We ran r2SCAN meta-GGA on a bismuth substitutional on gallium (BiGa) in zinc-blende gallium(III) arsenide (in its lowest form at each charge) and found that its relaxation volume (charge +1, Fermi level at the valence band top) is 22.5 Å³, its relaxation volume (charge +1, Fermi level at the conduction band bottom) is 40.2 Å³, its slope of the formation energy with tensile biaxial strain in the (001) plane (charge +1, Fermi level at the valence band top) is -117 meV/% and its slope of the formation energy with tensile strain under uniaxial stress along [110] (charge +1, Fermi level at the valence band top) is -57 meV/%. We ran r2SCAN meta-GGA on a gold substitutional on titanium (AuTi) in TiSi (titanium monosilicide) (Pnma, no. 62) (remark: not checked against measurements) and found that its solution energy (against bulk Au and bulk Ti) is 3.50 eV. We ran r2SCAN meta-GGA on 4H-SiC (space group P6₃mc) in which Ti replaces 2.78% of the C atoms (1.3×10²¹ cm⁻³) (periodic array of neutral dopants, site beside 4 Si (quasi-cubic), at the undoped r2SCAN lattice, site symmetry m) (remark: not checked against measurements) and found that its lattice strain along c if the cell were freed is 1.030 %, its lattice strain perpendicular to c if the cell were freed is 0.407 %, its linear lattice strain per dopant density is 4.57 Å³ and its calculated change in the band gap from the dopants' lattice strain alone is -0.031 eV. When the reaction HCOOH* → HCOO* + H* on Rh(111) precovered with 2.5 Me-amd per nm² (1.57 nm² cell, Me-amd: N,N'-dimethylacetamidinate) is calculated with harmonic transition-state theory on rev-vdW-DF2 (remark: this method missed its lab check on clean surfaces' barriers; any barrier to entering the layer is left out), the log10 of the reaction probability per collision from the gas (300 °C, if the layer doesn't block it) is 0.0. When SiH3CH3 adsorbed on Si-terminated MnP-type RhSi(011) (axes b < a < c) precovered with 4.4 CH2CHCH2 per nm² (1.58 nm² cell) is calculated with optB88-vdW//rev-vdW-DF2 (remark: the same calculation in rev-vdW-DF2 missed its lab check on clean surfaces; it binds differently on the clean surface), the change in adsorption energy from the clean surface (positive if weaker) is 0.05 eV. When GaN(10-10), with one OH on each top Ga and one H on each top N, after adsorbing 1.0 HF per nm² (0.99 nm² cell) is calculated with RPBE//r2SCAN+rVV10 (remark: a rebuilt layer, which a real surface needn't reach), the shift of the vacuum level from the unmodified surface (against the potential deep in the slab) is 0.06 eV. When Li interstitial at the C core of the vacancy-type Frank partial in SiC (carborundum) (P63mc, no. 186) (4H polytype, Burgers vector 1/4[0001], line along ⟨11-20⟩, fault plane (0001), lowest core structure found, one defect per 12.3 Å of line) is calculated with HSE06 on r2SCAN geometries (remark: not checked against measurements), the most stable charge state (at the core, Fermi level at mid-gap) is 0.00 e, the most stable charge state (in the bulk, Fermi level at mid-gap) is 1 e, the transition level above the bulk valence band (+1/0, at the core) is 1.20 eV and the transition level above the bulk valence band (0/-1, at the core) is 2.07 eV. When silver hopping between interstitial positions in Mo3Si (trimolybdenum silicide) (Pm-3n, no. 223) is calculated with r2SCAN meta-GGA (remark: not checked against measurements), the migration barrier (in all three dimensions) is 1.13 eV, the solution energy at the highest saddle (against bulk Ag) is 9.38 eV, the energy of the true interstitial above the lowest form, where it takes a host atom's site is 0.01 eV and the migration barrier as a true interstitial, never resting on a host atom's site is 1.25 eV. We ran r2SCAN meta-GGA on a Si dangling bond (backed by three O) near the interface of SiO2 on Si0.5Ge0.5(001) strained to Si (3.6 Å into the amorphous SiO2 from interface 2, total charge 0, reaction: Si-H + H′2 → Si-H′ + HH′) (remark: one path at one site in one model; an end point may not be fully relaxed; the same calculation in HSE06 missed its lab check) and found that its forward barrier is 2.34 eV. When the reaction Hf(CH3O)(MeCp)2(CH3)(g) + 1/2 Si2Cl6(g) → HfSi(s) + 2 cyclo[C(CH2)CHCHCHCH](g) + CO(g) + 1/2 H2(g) + CH4(g) + 3 HCl(g) is calculated with rev-vdW-DF2 (remark: this method missed its lab check, putting depositions too far uphill), the electronic reaction energy is 7.69 eV, the reaction free energy with each gas at 1 bar (200 °C) is 3.02 eV, the reaction free energy with each gas at 1 bar (300 °C) is 2.19 eV and the reaction free energy with each gas at 1 bar (400 °C) is 1.35 eV. When F migration by the vacancy mechanism in rock-salt ZrN (Fm-3m) (path: the lowest for long-range travel, on N's site, paired with a vacancy of N) is calculated with DFT (PBEsol) (remark: not checked against measurements), the lowest principal value of the saddle's elastic dipole less the ground state's orientation average (positive if it expands the crystal) is 4.0 eV, the middle principal value of the saddle's elastic dipole less the ground state's orientation average (positive if it expands the crystal) is 9.3 eV and the highest principal value of the saddle's elastic dipole less the ground state's orientation average (positive if it expands the crystal) is 18.5 eV. We ran r2SCAN+rVV10 on a shorted capacitor of tetragonal (P4mm) PbZr0.5Ti0.5O3 (001) between Ru(0001) electrodes (11 cation planes thick, ending in PbO, ordered alloy, hcp Ru strained to fit the film, single domain, planes counted from the interface that the polarization points away from) (remark: not checked against measurements; an interface reacted) and found that its density of states at the Fermi level in cation plane 1 is 0.14 per eV per cation, its density of states at the Fermi level in cation plane 2 is 0.026 per eV per cation, its density of states at the Fermi level in cation plane 3 is 0.0043 per eV per cation, its density of states at the Fermi level in cation plane 4 is 0.00070 per eV per cation, its density of states at the Fermi level in cation plane 5 is 0.00022 per eV per cation and its density of states at the Fermi level in cation plane 6 is 4.6e-05 per eV per cation. When Mo(C6H6)2 on Mo(321) with 10.8 preadsorbed O atoms per nm² (1.67 nm² cell) is calculated with RPBE//rev-vdW-DF2 (remark: the same calculation in rev-vdW-DF2 missed its lab check on clean surfaces; includes a transfer of charge that depends on the cell, and is probably overstated; an adsorbed state may be short-lived; it may split as it lands), the adsorption energy (negative if bound) is -0.38 eV. We ran r2SCAN+rVV10 on one He atom in amorphous SiOCN with 11 at.% H (Si40O40N18C10H14 model) (at one cell's bottleneck, in a ring of 8 Si, 2 C, 1 N and 5 O atoms, centred 2.14 Å from the nearest atom of the undisturbed glass, closest contact He to H 2.19 Å) (remark: not checked against measurements; the glass is a bond-switching model) and found that its barrier to permeation (highest point of the easiest path through the glass, relative to the free gas) is 0.29 eV, its barrier to diffusion (highest point of the easiest path through the glass, relative to the lowest site) is 0.33 eV and its zero-point correction to the barrier to permeation is 0.04 eV. When an N atom (in a molecule with no bond to the surface; bonded to C and W; one of 2 alike) of intact adsorbed W(NtBu)2(NMe2)2 on (101)-oriented α-cristobalite SiO2 with surface concentrations of 2.4 × 10¹⁴ OSi(CH3)3/cm² and 2.4 × 10¹⁴ OH/cm² (coverage 0.61 per nm²) is calculated with r2SCAN ΔSCF on r2SCAN+rVV10 geometries (remark: not checked against measurements; one of several forms of this termination), the core-level N 1s binding-energy shift (relative to N bonded to C and W in gaseous W(NtBu)2(NMe2)2) is -0.76 eV, the initial-state part of the N 1s shift (relative to N bonded to C and W in gaseous W(NtBu)2(NMe2)2) is -0.18 eV and the final-state (screening) part of the N 1s shift (relative to N bonded to C and W in gaseous W(NtBu)2(NMe2)2) is -0.58 eV. We ran HSE06 hybrid DFT on La on Hf's site in HfZrO4 (Pc) (net spin 2 μB at charge +1 and 1 μB at charge 0) (remark: the same atoms are lower as another defect; from an extrapolated curve; such barriers missed their lab check, and real ones can be far lower) and found that its classical capture barrier from the configuration-coordinate curves (electron capture at charge +1) is 2.24 eV. We ran r2SCAN meta-GGA on heavily doped AlSb (F-43m) with 1.56% substitution of Sb by Si ([Si] = 2.7×10²⁰ cm⁻³) (periodic array of neutral dopants, at the undoped r2SCAN+rVV10 lattice, no spin-orbit coupling) (remark: not checked against measurements) and found that its shift of the valence band edge on doping (aligned at the host's cores) is 0.039 eV, its spectral weight kept by the valence band edge is 99 %, its share of the valence band edge on Si is 1.4 %, its shift of the conduction band edge on doping (aligned at the host's cores) is 0.020 eV, its spectral weight kept by the conduction band edge is 100 % and its share of the conduction band edge on Si is 0.3 %. When an indium substitutional on nitrogen (InN) in Ti2N (dititanium nitride) (P42/mnm, no. 136) (rich limits set by the pure elements or spontaneous vacancies, ignoring other compounds) is calculated with RPBE on r2SCAN geometries (remark: not checked against measurements), the solution energy (Ti-rich, In from bulk In) is 5.84 eV and the solution energy (N-rich, In from bulk In) is 9.39 eV. When Sc-substituted m-phase HfO2 (P21/c) with a Sc cation fraction of 12.5% and a compensating O-vacancy fraction of 3.12% (clamped to the polar phase's (001) plane at -2% biaxial strain, in its own lowest orientation, one quasi-random Hf28Sc4O62 cell) is calculated with HSE06 on r2SCAN+rVV10 geometries (remark: not checked against measurements), the highest filled level relative to the polar Pca21 film's (aligned at the anions) is -0.13 eV and the lowest empty level relative to the polar Pca21 film's (aligned at the anions) is -0.35 eV. We ran TASK on O on N's site with added H near the interface of Al2O3 on GaN(0001) (6.2 Å into the GaN from interface 2, the N face, (000-1), of GaN against Al2O3) (remark: one site in one model; one charge is only metastable; the passivant doesn't stay bonded at the defect; the same calculation in HSE06 missed its lab check) and found that its transition level above valence band of GaN (+2/+1) is 3.14 eV. We ran HSE06 on r2SCAN geometries on a Zn atom (bonded to 5 O at 1.95 to 2.18 Å) in amorphous In-Zn-O with In:Zn = 1:2 (defect-free, quenched sample 4) (remark: such values missed their lab check; a learned potential made the glass) and found that its quadrupole coupling C_Q of ⁶⁷Zn is 17.6 MHz. We ran RPBE//rev-vdW-DF2 on the bond-breaking step SiIN(CH3)2* → N(CH3)2* + SiI* on the Mo/Si-terminated (110) slab of tetragonal MoSi2 (remark: not checked against measurements; an adsorbate has partly split) and found that its reaction energy (each species adsorbed separately) is 0.14 eV. When the ligand transfer O* + POCl3 → O-POCl2* + Cl*, which hands Cl to a top Mo atom (originally bonded to 6 O) on α-MoO3 (010), clean surface (1.29 nm² cell) is calculated with rev-vdW-DF2//r2SCAN+rVV10 (remark: not checked against measurements; the slab may be too thin), the adsorption energy before reaction (negative if bound) is -0.38 eV and the reaction energy (from the separated reactants to the product) is 0.37 eV. We ran HSE06 on r2SCAN geometries on an O atom (bonded to 4 In and 1 Zn; 3.47 Å from the defect) at an O vacancy with one H 3.7 Å away (charge -1; as H on metal; the missing O was bonded to 3 In; the metals nearest to the vacant site are In at 1.9 Å, In at 2.0 Å, In at 2.4 Å, In at 2.7 Å and Zn at 4.0 Å) in amorphous In-Zn-O with In:Zn = 5:1 (remark: such values missed their lab check; a learned potential made the glass; the structure isn't a minimum in HSE06; it may ionize in a larger cell; metals trap two of the electrons, and in HSE06 such forms are almost never as stable as charge +1; the sign means little, as η is near 1) and found that its quadrupole coupling C_Q of ¹⁷O is 1.55 MHz. We ran HSE06 hybrid DFT on Hf0.5Zr0.5O2 (polar orthorhombic, No. 29) doped with Ba and W on 6.25% and 6.25% of the cation sites respectively (stress-free, one quasi-random Hf14Zr14Ba2W2O64 cell, single domain, axis 1 the long one and 3 along the polarization as counted from fluorite) (remark: not checked against measurements) and found that its piezoelectric constant e33 is -2.14 C/m², its piezoelectric constant e31 is -3.74 C/m², its piezoelectric constant e32 is -2.12 C/m², its piezoelectric constant e15 is -0.61 C/m² and its piezoelectric constant e24 is 0.47 C/m². When an O atom (of a hydroxyl; neighbours Zn at 2.03 Å (which has 4 O), Ga at 2.09 Å (5 O), Zn at 2.09 Å (4 O); H at 0.973 Å; 0.97 Å from the defect) at interstitial H (charge +1; as a hydroxyl; nearest metals Ga at 2.3 Å, Zn at 2.5 Å, Zn at 2.5 Å, Ga at 2.9 Å and Ga at 3.1 Å) in amorphous Ga-Zn-O with Ga:Zn = 2:1 is calculated with LAK with a full core hole on r2SCAN geometries (remark: such values missed their lab check; a learned potential made the glass), the shift of the onset of the O K-edge absorption (relative to the same atom without the defect) is 1.44 eV and the shift of the centroid of the O K-edge absorption (relative to the same atom without the defect) is 0.67 eV. When an O atom (bonded to 3 In and 1 Zn at 2.02 to 2.35 Å) in amorphous phase of In-Ga-Zn-O with 3:1:1 cation stoichiometry (defect-free, quenched sample 6) is calculated with HSE06 on r2SCAN geometries (remark: such values missed their lab check; a learned potential made the glass), the quadrupole coupling C_Q of ¹⁷O is 1.95 MHz. In experiments on Co (phase not stated), the mean surface energy is 2.282 J/m² (high temperature, printed temperature unit doubtful). We ran LDA on rescaled PBEsol geometries on the (20-21) surface of Co (P63/mmc) (unreconstructed, terrace ending in a close pair of planes, vicinal to (10-11), lowest-energy edge termination in PBEsol, whose least coordinated atom is Co with 8 neighbours) (remark: not checked against measurements) and found that its surface energy is 3.1 J/m2. We ran B3LYP-D4/C-PCM on the third transition state in the aqueous cleavage of the Ge-O bond of GeF3-OSi(OH)3 (a cluster model of a silicate of Ge) by H2O2 (keeping its O-O bond) (3 further explicit waters, etchant at 1 mol/L, associative path; at this point: 2 H transfers) and found that its Ge-O distance (bond to the leaving group) is 1.955 Å and its magnitude of the imaginary frequency is 528 cm-1. When gaseous Ni(OAc) (name: (acetato)nickel) is calculated with binary-encounter-Bethe (BEB) theory on G0W0 levels//ωB97X-D3(BJ) (remark: not checked against measurements), the electron-impact ionization rate coefficient (Maxwellian electrons, kT = 2 eV) is 3.9e-16 m³/s, the electron-impact ionization rate coefficient (Maxwellian electrons, kT = 3 eV) is 2.8e-15 m³/s, the electron-impact ionization rate coefficient (Maxwellian electrons, kT = 5 eV) is 1.6e-14 m³/s and the electron-impact ionization rate coefficient (Maxwellian electrons, kT = 10 eV) is 8.2e-14 m³/s. When the second intermediate in the aqueous cleavage of the Hf-O bond of HfF3-OSi(OH)3 (a cluster model of a silicate of Hf) by HF (3 further explicit waters, etchant at 1 mol/L, a path on which the metal first binds the new group; at this point: with the bond whole and a new group other than water on the metal) is calculated with ωB97M-V/SMD//B3LYP-D4, the Hf-O Wiberg bond order (bond to the leaving group) is 0.34 and the intrinsic atomic orbital charge on the leaving O is -0.86 e. When a freestanding (010)-oriented HfO2 thin film 4 cation layers thick, cut from the ferroelectric orthorhombic Pca2_1 phase (polar axis c, with 2 H2O taken up on each face per 26 Å² cell) is calculated with LDA on r2SCAN+rVV10 geometries (remark: the same calculation in r2SCAN+rVV10 missed its lab check; the bare film is only metastable), the energy change from the bare film (per H2O taken up, negative if favorable) is -2.148 eV.